CoPtAgAl3 (space group I4/mmm), on the lattice of CoNiAgAl3 by DFT-LDA → density of states within about 0.4 eV of the Fermi level 0.437 states/eV per atom, spin polarisation near the Fermi level -7.02 %, largest spin moment on one atom 0.453 μB
Y3Co7Ru2 (space group R-3m) by GGA-PBEsol → density of states within about 0.4 eV of the Fermi level 1.413 states/eV per atom, spin polarisation near the Fermi level -27.57 %, largest spin moment on one atom 1.194 μB
TaRu2Al2Ge (space group I4/mmm) by HISS+SOC → density of states within about 0.4 eV of the Fermi level 0.259 states/eV per atom
MoSn3S2Se6 (space group P3m1) by HSE (remark: doubtful: the average over energy may be far from the value at the Fermi level itself, and can even change the other way) → density of states within about 0.4 eV of the Fermi level 0.138 states/eV per atom
C18H12AgS12 (space group P-1) by r²SCAN+SOC → density of states within about 0.4 eV of the Fermi level 0.132 states/eV per atom
Fe5Ni7 intermetallic (space group Cmmm) by HSE → density of states within about 0.4 eV of the Fermi level 0.307 states/eV per atom, spin polarisation near the Fermi level -31.35 %, largest spin moment on one atom 3.332 μB
TiNiAl4 intermetallic (space group I2_12_12_1) by GGA-PBEsol → density of states within about 0.4 eV of the Fermi level 0.536 states/eV per atom, energy relative to the F222 order -57.19 meV/atom
HfRuRhIn intermetallic (space group F-43m) by r²SCAN (remark: doubtful) → density of states within about 0.4 eV of the Fermi level 0.177 states/eV per atom
PtV intermetallic (space group P4/mmm) by LAK → density of states within about 0.4 eV of the Fermi level 0.739 states/eV per atom
CoTaNbSb3 (space group I212121) by GGA-PBEsol → density of states within about 0.4 eV of the Fermi level 0.878 states/eV per atom, spin polarisation near the Fermi level -11.87 %, largest spin moment on one atom 0.625 μB
HfSnSe2Te2 (space group Pm), -3% biaxial strain in the (001) plane by rev-vdW-DF2 → density of states within about 0.4 eV of the Fermi level 0.324 states/eV per atom, energy relative to the unstrained cell 16.26 meV/atom, mean in-plane stress, positive in tension -3.036 GPa
LuPdAl intermetallic (space group Pnma), -1.5% [001] uniaxial strain by r²SCAN → density of states within about 0.4 eV of the Fermi level 0.428 states/eV per atom, energy relative to the unstrained cell 1.059 meV/atom, uniaxial stress, positive in tension -1.296 GPa
V2WN3 (vanadium tungsten nitride) (space group P3), biaxially strained by -1% in the (0001) plane by r²SCAN → density of states within about 0.4 eV of the Fermi level 0.566 states/eV per atom, energy relative to the unstrained cell 4.337 meV/atom, mean in-plane stress, positive in tension -6.987 GPa
Y4AuAsSe2 (space group P-1) by r²SCAN → density of states within about 0.4 eV of the Fermi level 0.521 states/eV per atom, energy relative to the P2/m order -5.818 meV/atom
Mn4CoNi15 intermetallic (space group P4/mmm) by GGA-PBEsol → density of states within about 0.4 eV of the Fermi level 1.124 states/eV per atom, spin polarisation near the Fermi level -12.05 %, largest spin moment on one atom 3.088 μB
ReSSe (space group Pm) by r²SCAN → density of states within about 0.4 eV of the Fermi level 0.276 states/eV per atom
Co4FePtNi12 intermetallic (space group P-1), -1% [100] uniaxial strain by GGA-PBEsol → density of states within about 0.4 eV of the Fermi level 1.216 states/eV per atom, spin polarisation near the Fermi level -63.34 %, largest spin moment on one atom 2.718 μB, energy relative to the unstrained cell 1.044 meV/atom, uniaxial stress, positive in tension -3.101 GPa
Sn2ZnSSe2 (space group Cmc2_1), lattice fixed to that of Cd2ZnSSe2 by GGA-PBEsol → density of states within about 0.4 eV of the Fermi level 0.183 states/eV per atom
Nb7Ni intermetallic (space group R-3m) by GGA-PBEsol → density of states within about 0.4 eV of the Fermi level 0.972 states/eV per atom, shear modulus (Hill average) 53.36 GPa, Young's modulus (Hill average) 146.1 GPa, elastic constant C11 251.1 GPa, elastic constant C12 141.6 GPa, elastic constant C13 156.5 GPa
Cu2PtNiAl4 intermetallic (space group Imma) by HSE → density of states within about 0.4 eV of the Fermi level 0.191 states/eV per atom
Pd8AgGe2 (space group C2/m) by r²SCAN → density of states within about 0.4 eV of the Fermi level 0.426 states/eV per atom
ordered Hf0.25Ti0.25Zr0.5Se2 (space group C2) by rev-vdW-DF2 → density of states within about 0.4 eV of the Fermi level 0.223 states/eV per atom
Ti5Ni2Si2Ge2 (space group P3m1) by GGA-PBEsol → density of states within about 0.4 eV of the Fermi level 0.971 states/eV per atom
Nb2FeNi9 intermetallic (space group P4/mmm) by HISS → density of states within about 0.4 eV of the Fermi level 0.452 states/eV per atom, spin polarisation near the Fermi level 4.77 %, largest spin moment on one atom 3.617 μB